Calculations on tetragonal Ca4SbPO [P4/nmm] with r2SCAN+rVV10 yield a theoretical band gap of 0.7 eV.
Calculations on hexagonal SrCuSb [P63/mmc] with DFT-HSE06 yield a theoretical band gap of 0.4 eV.
With HSEsol, we obtain for rhombohedral SrHgO2 [R-3m] a theoretical band gap of 4.0 eV.
With r2SCANh, we obtain for trigonal Y2PH3 [P-3m1] a theoretical band gap of 1.1 eV.
With r2SCAN+rVV10, we obtain for hexagonal La3CrAs5 [P63/mcm] a theoretical band gap of 0.0 eV.
With DFT-r2SCAN, we obtain for hexagonal TlNiF3 [P63/mmc] a theoretical band gap of 3.0 eV.
Calculations on rhombohedral CuFe3O6 [R32] with DFT-HSE06 yield a theoretical band gap of 1.8 eV.
Calculations on triclinic RbAs3O4Cl2 [P1] with r2SCANh yield a theoretical band gap of 5.0 eV.
With DFT-r2SCAN, we obtain for cubic ZrNi4Sb [F-43m] a theoretical band gap of 0.0 eV.
With DFT-HSE06, we obtain for orthorhombic Ba2TiO4 (barium orthotitanate) [Fddd] a theoretical band gap of 5.2 eV.
Calculations on rhombohedral Tl3SbSe3 [R3m] with DFT-HSE06 yield a theoretical band gap of 0.6 eV.
Calculations on orthorhombic YAuSe2 [Pnnm] with DFT-HSE06 yield a theoretical band gap of 1.8 eV.
With GW (G0W0 from r2SCAN), we obtain for orthorhombic BaSrGeO4 [Pnma] (start: r²SCAN) a theoretical band gap of 6.7 eV.
With DFT-HSE06, we obtain for rhombohedral Ba3Ho4O9 [R32] (remark: 4f levels left out) a theoretical band gap of 4.8 eV.
With DFT-HSE06, we obtain for KMgAlF6 [P4/nmm] a theoretical band gap of 8.4 eV.
With DFT-HSE06, we obtain for tetragonal ScTaO4 (scandium tantalate) [I-4m2] a theoretical band gap of 4.3 eV.